Simulation summary

[PBE+D3(BJ)] MoTeSe [R3m]: density = 7.655 g/cm³, mean distance to the nearest neighbour = 2.597 Å, lattice constant a = 3.395 Å, lattice constant c = 19.72 Å, mean distance from Te to its 3 nearest neighbours = 2.710 Å
[LDA] SnZnSe2, sheet, two layers, parallel, Se over Zn (remark: doubtful): ionization energy = 6.5 eV